crystal, space group, system, functional, remark, result
Co6MoSi6, P6/mmm, "(10-11) surface, 3.7 Å film", r²SCAN, -, density of states N(E) averaged over approximately EF ± 0.2 eV 0.979 states/eV per atom
CuO, P42/mmc, -, LDA, -, density of states N(E) averaged over approximately EF ± 0.2 eV 0.529 states/eV per atom; ⟨vF⟩ 3.143 10⁵ m/s
PtPd2(001) surface, I4/mmm, slab thickness = 17.8 Å, WC, -, density of states N(E) averaged over approximately EF ± 0.2 eV 2.136 states/eV per atom
Th3Si2(101) surface, P4/mbm, slab thickness = 3.6 Å, r²SCAN, -, density of states N(E) averaged over approximately EF ± 0.2 eV 1.221 states/eV per atom
TaRu2Al, P4/mmm, -, r²SCAN, -, density of states N(E) averaged over approximately EF ± 0.2 eV 0.201 states/eV per atom; ⟨vF⟩ 5.235 10⁵ m/s
L12-ordered PtFe3(111) surface, -, slab thickness = 6.5 Å, GGA-PBE, -, density of states N(E) averaged over approximately EF ± 0.2 eV 1.323 states/eV per atom; spin polarisation in the vicinity of the Fermi level -74.01 %; largest on-site spin moment 2.886 μB
CoCu(11-20) surface, P-6m2, slab thickness = 8.6 Å, GGA-PBEsol, -, density of states N(E) averaged over approximately EF ± 0.2 eV 1.076 states/eV per atom; spin polarisation in the vicinity of the Fermi level -66.51 %; largest on-site spin moment 1.800 μB
HfTiSi2, P21/m, -, GGA-PBE, -, density of states N(E) averaged over approximately EF ± 0.2 eV 0.281 states/eV per atom
L11 NiCu(10-10) surface, -, slab thickness = 4.2 Å, GGA-PBEsol, -, density of states N(E) averaged over approximately EF ± 0.2 eV 1.331 states/eV per atom
TiVMnCo, P4mm, -, GGA-PBEsol, -, density of states N(E) averaged over approximately EF ± 0.2 eV 0.903 states/eV per atom; spin polarisation in the vicinity of the Fermi level 43.26 %; largest on-site spin moment 0.690 μB
TiNiCuZn, P4mm, "(110) surface, 8.6 Å film", GGA-PBE, -, density of states N(E) averaged over approximately EF ± 0.2 eV 0.765 states/eV per atom
LiAuAsCl(010) surface, Pmmn, slab thickness = 9.5 Å, r2SCAN+SOC, -, density of states N(E) averaged over approximately EF ± 0.2 eV 0.123 states/eV per atom
RuNi(100) surface, C2/m, slab thickness = 4.2 Å, LDA, -, density of states N(E) averaged over approximately EF ± 0.2 eV 1.758 states/eV per atom
Mn3Ir, -, "(0001)-cut slab, with a thickness of about 8 Å", PW91, -, density of states N(E) averaged over approximately EF ± 0.2 eV 1.207 states/eV per atom
WAl5(10-10) surface, P6322, slab thickness = 4.3 Å, revPBE, -, density of states N(E) averaged over approximately EF ± 0.2 eV 0.688 states/eV per atom
CuSe, P4/nmm, "sheet, 3 layers", r2SCAN+rVV10, -, density of states N(E) averaged over approximately EF ± 0.2 eV 0.707 states/eV per atom
NiCu2Al, F-43m, "(110) surface, 8.1 Å film", GGA-PBEsol, -, density of states N(E) averaged over approximately EF ± 0.2 eV 0.411 states/eV per atom
NiCu5(010) surface, C2/m, slab thickness = 11.3 Å, r²SCAN, -, density of states N(E) averaged over approximately EF ± 0.2 eV 0.386 states/eV per atom
TiNbGe4(110) surface, F222, slab thickness = 6.5 Å, r²SCAN, -, density of states N(E) averaged over approximately EF ± 0.2 eV 0.482 states/eV per atom
WGeSi, -, "(100)-cut slab, with a thickness of about 8 Å", GGA-PBE, -, density of states N(E) averaged over approximately EF ± 0.2 eV 0.543 states/eV per atom
δ′-NbN(10-10) surface, P63/mmc, slab thickness = 10.2 Å, GGA-PBEsol, -, density of states N(E) averaged over approximately EF ± 0.2 eV 0.524 states/eV per atom
WC-type TaC(11-20) surface, P-6m2, slab thickness = 7.6 Å, RPBE, doubtful, density of states N(E) averaged over approximately EF ± 0.2 eV 0.334 states/eV per atom
BaLu2Zr, P-6m2, -, GGA-PBE, -, density of states N(E) averaged over approximately EF ± 0.2 eV 1.184 states/eV per atom
ThRhAl, P-62m, -, LDA, -, density of states N(E) averaged over approximately EF ± 0.2 eV 0.646 states/eV per atom
Al2Cu(010) surface, Cmcm, slab thickness = 5.8 Å, PBE+D3, -, density of states N(E) averaged over approximately EF ± 0.2 eV 0.479 states/eV per atom
diamond-cubic Ge, Fd-3m, -, LDA, doubtful, density of states N(E) averaged over approximately EF ± 0.2 eV 0.018 states/eV per atom
ordered NbAs0.5P0.5(010) surface, Imm2, slab thickness = 8.5 Å, GGA-PBEsol, -, density of states N(E) averaged over approximately EF ± 0.2 eV 0.719 states/eV per atom
Zr3Ga2(100) surface, P4/mbm, slab thickness = 7.3 Å, LDA, -, density of states N(E) averaged over approximately EF ± 0.2 eV 1.421 states/eV per atom
GaSb, I-4m2, -, GGA-PBEsol, -, density of states N(E) averaged over approximately EF ± 0.2 eV 0.396 states/eV per atom; ⟨vF⟩ 12.05 10⁵ m/s
α-Sn(111) surface, -, "15.1 Å slab, dangling bonds saturated with H", GGA-PBEsol, doubtful, density of states N(E) averaged over approximately EF ± 0.2 eV 0.025 states/eV per atom
VWSi4, C2/m, -, optB86b-vdW, -, density of states N(E) averaged over approximately EF ± 0.2 eV 0.338 states/eV per atom
NiH(110) surface, Fm-3m, slab thickness = 6.5 Å, LDA, -, density of states N(E) averaged over approximately EF ± 0.2 eV 0.659 states/eV per atom